clean (111) surface of copper, reaction Ru(tmm)(CO)3 → Ru(tmm)(CO)2* + CO* (Ru(tmm)(CO)3 = tricarbonyl(trimethylenemethane)ruthenium), 0.88 nm² supercell / RPBE//r2SCAN+rVV10 (remark: not checked against measurements) / reaction energy from the separated reactants to the adsorbed products: 0.77 eV